r²SCAN predicts that a neutral Ge vacancy (next to 1 C) in Si6Ge3CSn2 in P1 (36-atom cell, from the pure elements) (remark: doubtful: it includes the strain energy of another functional's geometry) has a defect formation energy of 0.8 eV.

SCAN predicts that a neutral interstitial Li atom in MgZnO2 in R-3m (28-atom supercell, elemental reference states) (remark: doubtful: it includes the strain energy of another functional's geometry) has a defect formation energy of 3.2 eV.

r²SCAN gives the neutral Ge vacancy (4-fold site) in Ge5SiN8 in R-3m (28-atom supercell, elemental reference states) (remark: doubtful: it includes the strain energy of another functional's geometry) a defect formation energy of 8.6 eV.

GGA-PBE predicts that a neutral Se antisite on the Te site (site 2 of 3) in WMoSeTe3 in P3m1 (24-atom supercell, elemental reference states) (remark: doubtful: it includes the strain energy of another functional's geometry) has a defect formation energy of -0.8 eV.